Calculated properties

Within PBEsol, As2 Bi1 Ga5 In1 Sb3 (Pm, no. 6) is found to have an alloy formation enthalpy from the Pmm2 parent compounds InGa5Sb3As3 and InGa5Sb3Bi3 of 5.647 meV/atom.